The (110) face of Na2LiCoH6 (No. 225) (7.4 Å slab) was studied in r2SCAN, where its calculated energy band gap equals 2.18 eV.
The (110) face of TaWN2 (No. 36) (12.2 Å slab) was studied in HISS, where its calculated energy band gap equals 0.00 eV.
Within PBEsol, CuAlSeTe (No. 24) is found to have a calculated energy band gap of 0.71 eV.
Within LDA (VWN), ordered Cd0.6Zn0.4Te0.6Se0.4 (No. 8) is found to have a calculated energy band gap of 0.34 eV.
Ca2MgAsSb (No. 36) was studied in HSE12s+SOC, where its calculated energy band gap equals 1.52 eV.
Sc2Rh4Ag2B (No. 139) was studied in r2SCAN, where its calculated energy band gap equals 0.00 eV.
Within HSE06, the (001) face of Zr3CoBi (No. 11) (13.9 Å slab) is found to have a calculated energy band gap of 0.00 eV.
Within evGW@r2SCAN, ordered Na0.25Li0.75O (No. 12) is found to have a calculated energy band gap of 7.04 eV.